Computed values

With r2SCAN+rVV10 on rescaled rev-vdW-DF2 geometries, we obtain for Si-terminated C54-TiSi2(111) with one Ti atom 1.0 Å below the surface replaced by Sn (unit cell with a < b < c, Sn leaves the site during geometry optimization) (remark: the same calculation in rev-vdW-DF2 missed its lab check on pure metals; the clean surface is partly reconstructed) a substitutional defect formation energy with chemical potentials from solid α-Sn and solid Ti of 2.19 eV and an E_segr from a like site at 4.7 Å depth to this site (negative if exothermic) of -2.73 eV.
Calculations on an O atom (bonded to 1 In, 1 Ga and 1 Zn at 1.85 to 2.08 Å) (the higher in coupling of 2 such) in amorphous In-Ga-Zn-O (In:Ga:Zn = 3:1:2) (melt-quench model no. 6, without defects) with LAK on r2SCAN geometries (remark: such values missed their lab check; a learned potential made the glass) yield an oxygen-17 quadrupolar coupling C_Q of 4.78 MHz.
With LAK on r2SCAN geometries, we obtain for an O atom (bonded to 2 Ga and 2 Zn at 1.87 to 2.17 Å) in a-GaZnO (Ga:Zn = 1:2) (melt-quench model no. 2, without defects) (remark: such values missed their lab check; a learned potential made the glass) an oxygen-17 quadrupolar coupling C_Q of -2.47 MHz.
Calculations on the gas-phase dissociation Hthd → (CH3)3CCCHC(O)C(CH3)3 + OH (parent molecule: 2,2,6,6-tetramethyl-3,5-heptanedione (enol)) with B2GP-PLYP-D3(BJ)//ωB97X-D3(BJ) (remark: not checked against measurements) yield a bond dissociation energy at 0 K of 5.11 eV.